DFT results

formula	symmetry	functional	hole effective mass (harmonic mean over directions) [m_e]
AgHg2GaS4	I-42m	DFT-r2SCAN	0.287